formula, symmetry, case, functional, surface energy [J/m²]
TaSe4, P4/mcc, (100) surface, r2SCAN, 0.05